Within r2SCAN on HSE06 geometries, H in an interstitial position complexed with an O self-interstitial in c-indium(III) oxide (charge 0, spin 1/2, about C1 symmetry, nucleus: In with 7 O at 2.16 to 2.39 Å and 1 H at 2.43 Å, 2.18 Å from the atom with the most spin) (remark: this charge is never the stable one; the isotropic part lacks core polarization) is found to have an isotropic hyperfine coupling constant a$_{iso}$ for ¹¹⁵In of -145 MHz and an anisotropic ¹¹⁵In hyperfine interaction constant b (A∥ = a + 2b) of 3.20 MHz.